Mg3Al2SiO8 (space group Cm, monoclinic), biaxially strained by +1% in the (010) plane, cell otherwise fixed; HSE06; calculated direct gap Eg,dir: 5.325 eV
SrMoPO2 (space group P4/mmm, tetragonal); PET-OMAD-S (machine-learned potential); atomic volume: 15.3 Å3/atom
Mg3Cu2Pb2P4 (space group P-3m1); PET-OMat-S (machine-learned potential) (remark: without LO-TO splitting); maximum zone-center phonon frequency (no LO-TO splitting): 331 cm-1
MgZn2Cl6 (space group C2/m, monoclinic), biaxial ε∥ = -0.75%, (001) plane; r²SCAN+rVV10; longest center-to-vertex distance in the Zn coordination polyhedron: 2.463 Å; strain along the (001) plane normal: 0.839 %